According to r2SCAN with HSE06's shift, amorphous Si41Te59 (remark: a learned potential made the glass; this method failed a lab check: Tauc gap, between like materials) has a theoretical optical band gap (Tauc) of 1.18 eV.
At the r2SCAN with HSE06's shift level, amorphous Nb2O5-doped TiO2 (19 mol% Nb2O5) (remark: a learned potential made the glass) shows a theoretical optical band gap (Tauc) of 4.07 eV and an optical constant n at 633 nm of 2.346.
At the r2SCAN with HSE06's shift level, amorphous Al2O3-HfO2 (43.9 mol% Al2O3, balance HfO2) (remark: a learned potential made the glass) shows a theoretical optical band gap (Tauc) of 5.79 eV and an optical constant n at 633 nm of 1.871.
At the r2SCAN with HSE06's shift level, amorphous Si0.9Al0.1O0.25N1.13 (remark: a learned potential made the glass) shows a theoretical optical band gap (Tauc) of 4.80 eV and an optical constant n at 633 nm of 1.974.
According to r2SCAN with HSE06's shift, amorphous S62Si20Ag18 (remark: a learned potential made the glass; this method failed a lab check: Tauc gap, between like materials) has a theoretical optical band gap (Tauc) of 2.46 eV.
According to r2SCAN with HSE06's shift, amorphous SiO2-Y2O3-B2O3-Al2O3 (16.2 mol% Y2O3, 8.4 mol% B2O3 and 5.2 mol% Al2O3, balance SiO2) (remark: a learned potential made the glass) has a theoretical optical band gap (Tauc) of 6.52 eV and an optical constant n at 633 nm of 1.634.
At the r2SCAN with HSE06's shift level, amorphous Ga25Si15Se32S28 (remark: a learned potential made the glass; this method failed a lab check: Tauc gap, between like materials) shows a theoretical optical band gap (Tauc) of 2.23 eV.
According to r2SCAN with HSE06's shift, amorphous Si57B43 oxynitride with 54% N (remark: a learned potential made the glass) has a theoretical optical band gap (Tauc) of 4.96 eV and an optical constant n at 633 nm of 1.774.
At the r2SCAN with HSE06's shift level, amorphous ZnO-GeO2-WO3-Ga2O3 (30.9 mol% GeO2, 10.3 mol% WO3 and 3.1 mol% Ga2O3, balance ZnO) (remark: a learned potential made the glass) shows a theoretical optical band gap (Tauc) of 3.63 eV and an optical constant n at 633 nm of 1.890.
At the r2SCAN with HSE06's shift level, amorphous La2O3-doped HfO2 (7.5 mol% La2O3) (remark: a learned potential made the glass) shows a theoretical optical band gap (Tauc) of 5.58 eV and an optical constant n at 633 nm of 2.074.
According to r2SCAN with HSE06's shift, amorphous Ta2O5-La2O3-Nb2O5-TiO2 (27.5 mol% La2O3, 16.5 mol% TiO2 and 10.1 mol% Nb2O5, balance Ta2O5) (remark: a learned potential made the glass) has a theoretical optical band gap (Tauc) of 4.63 eV and an optical constant n at 633 nm of 2.096.
According to r2SCAN with HSE06's shift, amorphous Hf0.71Lu0.29O0.74N0.74 (remark: a learned potential made the glass) has a theoretical optical band gap (Tauc) of 3.32 eV and an optical constant n at 633 nm of 2.429.
At the r2SCAN with HSE06's shift level, amorphous SiO2-La2O3-TiO2-Y2O3 (19.3 mol% TiO2, 17.5 mol% La2O3 and 3 mol% Y2O3, balance SiO2) (remark: a learned potential made the glass) shows a theoretical optical band gap (Tauc) of 4.64 eV and an optical constant n at 633 nm of 1.814.
At the r2SCAN with HSE06's shift level, amorphous Te44S32Ge24 (remark: a learned potential made the glass; this method failed a lab check: Tauc gap, between like materials) shows a theoretical optical band gap (Tauc) of 0.925 eV.
At the r2SCAN with HSE06's shift level, amorphous Ta2O5-GeO2 (43.9 mol% Ta2O5, balance GeO2) (remark: a learned potential made the glass) shows a theoretical optical band gap (Tauc) of 4.94 eV and an optical constant n at 633 nm of 1.926.
According to r2SCAN with HSE06's shift, amorphous Ga2O3-GeO2-WO3 (34.2 mol% Ga2O3 and 26.8 mol% WO3, balance GeO2) (remark: a learned potential made the glass) has a theoretical optical band gap (Tauc) of 4.34 eV and an optical constant n at 633 nm of 1.813.
At the r2SCAN with HSE06's shift level, amorphous S50Ge24Te18Sb8 (remark: a learned potential made the glass; this method failed a lab check: Tauc gap, between like materials) shows a theoretical optical band gap (Tauc) of 1.44 eV.
At the r2SCAN with HSE06's shift level, amorphous B2O3-SiO2-Y2O3-ZnO (29 mol% SiO2, 14.5 mol% Y2O3 and 9.7 mol% ZnO, balance B2O3) (remark: a learned potential made the glass) shows a theoretical optical band gap (Tauc) of 6.53 eV and an optical constant n at 633 nm of 1.631.
According to r2SCAN with HSE06's shift, amorphous Ge29Te27Se24Si20 (remark: a learned potential made the glass; this method failed a lab check: Tauc gap, between like materials) has a theoretical optical band gap (Tauc) of 0.954 eV.
At the r2SCAN with HSE06's shift level, amorphous K2O/Al2O3-doped SiO2 (10.9 mol% K2O and 4 mol% Al2O3) (remark: a learned potential made the glass) shows a theoretical optical band gap (Tauc) of 6.68 eV and an optical constant n at 633 nm of 1.481.
According to r2SCAN with HSE06's shift, amorphous Se45Te30Ge20As5 (remark: a learned potential made the glass; this method failed a lab check: Tauc gap, between like materials) has a theoretical optical band gap (Tauc) of 1.14 eV.
At the r2SCAN with HSE06's shift level, amorphous B2O3/Al2O3-doped SiO2 (6.7 mol% B2O3 and 4.4 mol% Al2O3) (remark: a learned potential made the glass) shows a theoretical optical band gap (Tauc) of 7.83 eV and an optical constant n at 633 nm of 1.489.
At the r2SCAN with HSE06's shift level, amorphous Se47Te39P14 (remark: a learned potential made the glass; this method failed a lab check: Tauc gap, between like materials) shows a theoretical optical band gap (Tauc) of 0.906 eV.
At the r2SCAN with HSE06's shift level, amorphous Ge0.4Se0.6 (remark: a learned potential made the glass; this method failed a lab check: Tauc gap, between like materials) shows a theoretical optical band gap (Tauc) of 1.29 eV.
At the r2SCAN with HSE06's shift level, amorphous Sb42Se30Ge20Sn8 (remark: a learned potential made the glass; this method failed a lab check: Tauc gap, between like materials) shows a theoretical optical band gap (Tauc) of 0.297 eV.
At the r2SCAN with HSE06's shift level, amorphous Si0.65Y0.27Al0.08O1.33N0.33 (remark: a learned potential made the glass) shows a theoretical optical band gap (Tauc) of 5.34 eV and an optical constant n at 633 nm of 1.760.
According to r2SCAN with HSE06's shift, amorphous B0.7Ca0.3O0.55N0.53 (remark: a learned potential made the glass) has a theoretical optical band gap (Tauc) of 4.59 eV and an optical constant n at 633 nm of 1.804.
According to r2SCAN with HSE06's shift, amorphous As0.1Te0.9 (remark: a learned potential made the glass; this method failed a lab check: Tauc gap, between like materials) has a theoretical optical band gap (Tauc) of 0.561 eV.
According to r2SCAN with HSE06's shift, amorphous Si59B34Zr7 oxide (remark: a learned potential made the glass) has a theoretical optical band gap (Tauc) of 6.48 eV and an optical constant n at 633 nm of 1.518.
According to r2SCAN with HSE06's shift, amorphous La60Ta40 oxide (remark: a learned potential made the glass) has a theoretical optical band gap (Tauc) of 5.23 eV and an optical constant n at 633 nm of 2.031.
At the r2SCAN with HSE06's shift level, amorphous Ge50S35P15 (remark: a learned potential made the glass; this method failed a lab check: Tauc gap, between like materials) shows a theoretical optical band gap (Tauc) of 0.532 eV.
According to r2SCAN with HSE06's shift, amorphous Ta2O5-Bi2O3-PbO (24.5 mol% Bi2O3 and 11.3 mol% PbO, balance Ta2O5) (remark: a learned potential made the glass) has a theoretical optical band gap (Tauc) of 4.16 eV and an optical constant n at 633 nm of 2.200.